DFT results

amorphous SiOCN (hydrogen content 11 at.%, cell composition Si<sub>40</sub>O<sub>40</sub>N<sub>18</sub>C<sub>10</sub>H<sub>14</sub>), reaction Si-C + NH3 → Si-NH2 + H-C of one molecule with one Si-C bond, at one 1.98 Å bond picked for a low transition state and for a low product, with the attacked Si bonded to 2 O, 1 N and 1 C, and the leaving C to 2 H and 2 Si at angles of 97°, 109° and 140° to the bond, with the molecule beside it, before it reacts by r2SCAN+rVV10 (remark: the glass is a bond-switching model; other bonds change too) → r(Si_attacked–C_leaving) 2.00 Å, separation between the Si under attack and the incoming molecule's N 3.14 Å, distance between the N of the molecule and the transferred H 1.02 Å, distance between the leaving-group carbon and the transferring hydrogen 2.82 Å
organosilicate glass (SiCOH) with CH2 as a quarter of its bridges (modelled as Si32C16O48H32), reaction Si-C + HF → Si-F + H-C of one molecule with one Si-C bond, at one 1.86 Å bond picked as typical, with the attacked Si bonded to 2 O and 2 C, and the leaving C to 2 H and 2 Si at angles of 107°, 110° and 115° to the bond, with the molecule beside it, before it reacts by r2SCAN+rVV10 (remark: the glass is a bond-switching model) → r(Si_attacked–C_leaving) 1.86 Å, separation between the Si under attack and the incoming molecule's F 4.58 Å, distance between the F of the molecule and the transferred H 0.97 Å, distance between the leaving-group carbon and the transferring hydrogen 2.98 Å
a-SiCN:H with 21 at.% H (modeled as Si<sub>46</sub>N<sub>32</sub>C<sub>26</sub>H<sub>28</sub>), reaction Si-C + NH3 → Si-NH2 + H-C of one molecule with one Si-C bond, at one 1.91 Å bond picked as typical, with the attacked Si bonded to 2 N and 2 C, and the leaving C to 4 Si at angles of 98°, 118° and 137° to the bond, in the product by r2SCAN+rVV10 (remark: the glass is a bond-switching model; other bonds change too) → r(Si_attacked–C_leaving) 2.98 Å, separation between the Si under attack and the incoming molecule's N 1.84 Å, distance between the N of the molecule and the transferred H 2.32 Å, distance between the leaving-group carbon and the transferring hydrogen 1.09 Å
a-SiCN:H with 39 at.% H (modeled as Si<sub>36</sub>N<sub>22</sub>C<sub>28</sub>H<sub>54</sub>), reaction Si-CH3 + HF → Si-F + CH4 of one molecule with one Si-CH3 bond, at one 1.85 Å bond picked for a low product, with the attacked Si bonded to 2 N and 2 C, and the leaving C to 3 H and 1 Si at angles of 108°, 110° and 114° to the bond, with the molecule beside it, before it reacts by r2SCAN+rVV10 (remark: the glass is a bond-switching model) → r(Si_attacked–C_leaving) 1.84 Å, separation between the Si under attack and the incoming molecule's F 3.66 Å, distance between the F of the molecule and the transferred H 0.97 Å, distance between the leaving-group carbon and the transferring hydrogen 2.98 Å